First-principles data

At the r2SCAN meta-GGA level, a neutral Ta antisite on the Co site (TaCo) (next to 8 Co, 1 Nb and 3 Ta) in ordered Ta0.75Nb0.25Co3 (space group P-6m2, No. 187) (48-site supercell) shows an average nearest-neighbor outward relaxation at the defect site of 0.072 Å and a largest displacement of a host atom of 0.167 Å. At the DFT-LDA level, BiPb2Pd10Sb (space group I4/mmm, No. 139) (remark: doubtful: it includes the strain energy of another functional's geometry) shows a ΔE_mix vs. P4/mmm Pd5PbSb and P4/mmm Pd5PbBi of 6.491 meV per atom. At the optB88-vdW level, PtTe (space group R-3m, No. 166) shows a DOS within ~0.4 eV of EF of 0.470 states/eV per atom. At the HSE06 hybrid DFT level, CoPd5 (space group Cmmm) shows a DOS within ~0.2 eV of EF of 0.362 states/eV per atom, a spin polarisation of the electronic states near the Fermi level of -49.95 % and a maximum local spin moment of 2.551 Bohr magnetons. According to rev-vdW-DF2, GaLa5Pd2 (space group Fmmm, No. 69) (remark: doubtful: the average over energy may be far from the value at the Fermi level itself, and can even change the other way) has a DOS within ~0.4 eV of EF of 1.157 states/eV per atom. At the r2SCAN+rVV10 level, Co substituting for Al in Mg3GaAlN4 (space group Cc) (1 in 4) shows a ΔE_sub of 4.02 eV. According to HSE06 hybrid DFT, a (100) thin film of Co2NiTa (ca. 9 Å thick, outermost cobalt exchanged for iridium) (remark: doubtful) has an E_vac − EF of 4.71 eV. At the HSE06 hybrid DFT level, a P-on-Te substitution (PTe) (site 2 of 3) in Sc3SiTe2 (space group C2/m, No. 12) (1 of 12 replaced) shows a DOS within ~0.4 eV of EF of 0.291 states/eV per atom. At the HSE06 hybrid DFT level, a Ni-on-Mn substitution (NiMn) in manganese aluminum (space group P4/mmm, No. 123) (6.25% Ni substitution) shows a DOS within ~0.4 eV of EF of 0.327 states/eV per atom, a spin polarisation of the electronic states near the Fermi level of -39.47 %, a M_tot per cell of 54.18 Bohr magnetons and a maximum local spin moment of 4.016 Bohr magnetons. At the HSE06 hybrid DFT level, the (10-10) facet of Al3AuSc2 (space group P63/mmc, No. 194) (9.3 Å thick film) shows a calculated bandgap energy of 0.00 eV. At the r2SCAN meta-GGA level, a Sn-on-P substitution (SnP) (4-fold site) in orthorhombic tungsten diphosphide (1 of 24 replaced) shows a DOS within ~0.4 eV of EF of 0.206 states/eV per atom. At the HSE12+SOC level, a two-dimensional structure of Pt3S4Se4Sn (space group Cm, No. 8) (1L nanosheet) shows a calculated bandgap energy of 2.02 eV.